First-principles data

## Pb3ZrTi2O9 (space group Cmmm)
DFT-r2SCAN results
distance from Pb to its farthest first-shell neighbor: 3.042 angstrom

## BaHgPb (space group C2/m), (001) plane strained biaxially by +1.5%
DFT-r2SCAN results
distance from Pb to its farthest first-shell neighbor: 3.317 angstrom
perpendicular strain ε_⊥ along the (001) normal: -0.758 %